First-principles data

MgTe in P63mc, at 3 GPa
functional: r2SCAN
remark: doubtful
mean electron effective mass: 0.37 m_e